Computed values

- La3TaO7 (Cmcm), on the lattice of Y3TaO7: PBEsol (remark: without LO-TO splitting) highest optical phonon frequency at Γ 934 1/cm